{"compound": "NaFe2Se2", "space_group": "C2/m", "method": "DFT (r2SCAN)", "heat of formation [eV atom⁻¹]": -0.57}